Computed values

bixbyite In2O3 in Ia-3, Si on In's site next to interstitial O, charge +1, on the In site with 6 O at 2.13 to 2.23 Å
functional: r2SCAN meta-GGA
Bader charge on a single O atom at 0.9 Å from the defect centre: -0.83 e
Bader charge on a single O atom at 1.9 Å from the defect centre: -1.42 e
Bader charge on a single O atom at 2.0 Å from the defect centre: -1.47 e
Bader charge on a single O atom at 2.1 Å from the defect centre: -0.71 e
Bader charge on a single O atom at 2.2 Å from the defect centre: -1.38 e
q_Bader(O) for one atom 2.5 Å from the defect center (lower of 2 distinct values at this distance): -1.47 e

Mg–Zr pair (neutral atoms, isolated), lowest electronic state found, relative to the separate atoms
functional: scalar-relativistic ωB97M-V
remark: not checked against measurements
energy relative to the separated atoms at R = 1.1 Å: 67.41 eV
energy relative to the separated atoms at R = 1.2 Å: 46.11 eV
energy relative to the separated atoms at R = 1.3 Å: 31.68 eV
energy relative to the separated atoms at R = 1.4 Å: 21.99 eV
energy relative to the separated atoms at R = 1.5 Å: 15.22 eV
energy relative to the separated atoms at R = 1.6 Å: 10.78 eV

amorphous In-Ga-O with In:Ga = 1:5, O atom (bonded to 3 Ga at 1.82 to 2.04 Å), defect-free, quenched sample 1
functional: LAK on r²SCAN geometries
remark: such values missed their lab check; a learned potential made the glass
oxygen-17 quadrupolar coupling C_Q: 5.43 MHz

CoSi in P2_13, suspended (100)-oriented film, 2.41 nm in thickness,, 44 atomic layers, both faces Co/Si-terminated and cut 0.87 Å above the next Co/Si layer, 300 K, current along the more conductive in-plane <100> axis, by projection on atomic spheres
functional: r2SCAN meta-GGA
remark: magnetic here, unlike the bulk, perhaps spuriously; functionals differ widely on its moments
ballistic conductance projected onto layer 25 from the top (Co), normalised to the total: 1.7 %
ballistic conductance projected onto layer 26 from the top (Si), normalised to the total: 0.1 %
ballistic conductance projected onto layer 27 from the top (Si), normalised to the total: 0.1 %
ballistic conductance projected onto layer 28 from the top (Co), normalised to the total: 2.3 %
ballistic conductance projected onto layer 29 from the top (Co), normalised to the total: 2.3 %
ballistic conductance projected onto layer 30 from the top (Si), normalised to the total: 0.1 %

AlN in the flat-layer P6_3/mmc-type hexagonal structure (planarity imposed), 33.3% of cation sites occupied by Lu, clamped to the wurtzite phase's (0001) plane at -3% biaxial strain, one quasi-random Al32Lu16N48 cell
functional: HSE06 on r²SCAN+rVV10 geometries
remark: not checked against measurements
energy above the wurtzite film: 531.8 meV per formula unit

the reaction SiCH3* → CH3* + Si* on Mo(110) precovered with 12.5 C per nm², 1.12 nm² cell
functional: RPBE//rev-vdW-DF2
remark: not checked against measurements; the surface itself rearranges; the layer rearranges into a lower form than its reference; an adsorbed state may be short-lived; the layer has a lower arrangement that the search missed; may include a further rebuilding of the surface
reaction energy relative to isolated adsorbed species, without coadsorbate interactions: -0.48 eV

otherwise H-terminated 4H-SiC(000-1) with bilayer steps, reaction SiHCl(g) → SiHCl* (addition to dangling bonds; one Si atom bonds to the bare site) at a bare Si atom at a step's edge, a neighbouring Si bears H, 2.62 nm² cell
functional: HSE06-D3(BJ)//r²SCAN+rVV10
remark: not checked against measurements
E(product) − E(separated reactants): -2.60 eV

reconstruction of the F-bearing fluorinated (10-10) face of hexagonal wurtzite ZnO, after HF adsorption (0.7 molecules nm⁻²), 1.34 nm² cell
functional: rev-vdW-DF2//r²SCAN+rVV10
remark: a rebuilt layer, which a real surface needn't reach
vacuum level shift relative to the unmodified surface, referenced to the electrostatic potential deep in the slab: -0.33 eV

gaseous Ir(OH)2⁻, anion of: dihydroxoiridium
functional: ωB97M-V//ωB97X-D3(BJ)
lowest-energy spin multiplicity: 3

S substituting for Si at the coincidence interface of C54 TiSi2(001) with bcc Ta(110), one solute atom per 1.18 nm², matched at 6:15 surface cells, rotated by 10.7°, Ta strained by 1.6% and 0.2%, with a the shortest axis and c the longest
functional: DFT (PBEsol)
remark: not checked against measurements; an idealized interface, with no sites tried inside the Ta
energy of the solute at its most stable segregation site minus that on a substitutional site in bulk TiSi2: -0.59 eV

BPSG with an atomic ratio B:P:Si = 3:2:14 (modeled as Si28B6P4O75), one N2 molecule
functional: transition-state theory on r²SCAN+rVV10
remark: not checked against measurements; the glass is a bond-switching model; uncertain by an order of magnitude or more; a real film may be far more permeable
common logarithm of the infinite-dilution permeability in mol m⁻¹ s⁻¹ Pa⁻¹ at T = 25 °C (median of 5 supercells): -31.4
common logarithm of the infinite-dilution permeability in mol m⁻¹ s⁻¹ Pa⁻¹ at T = 200 °C (median of 5 supercells): -25.3
common logarithm of the infinite-dilution permeability in mol m⁻¹ s⁻¹ Pa⁻¹ at T = 400 °C (median of 5 supercells): -22.1
common logarithm of the infinite-dilution permeability in mol m⁻¹ s⁻¹ Pa⁻¹ at T = 900 °C (median of 5 supercells): -18.8

alpha-quartz SiO2 in P3221, N on O's site next to interstitial Cu, charge -1, spin 1/2, about C1 symmetry, nucleus: O with 2 Si at 1.61 to 1.62 Å, 3.11 Å from the atom with the most spin
functional: HSE06 hybrid DFT
remark: this charge is never the stable one
net p-electron spin within the atom's projector augmented-wave sphere: 0.003 electrons